Computed values

[DFT (r2SCAN)] zinc-blende GaAs (F-43m), Te on As's site next to a vacancy of Ga, charge -2, atom: Te with 3 Ga at 2.63 Å, part of the defect: QTAIM atomic charge of Te in the ground state = -0.39 e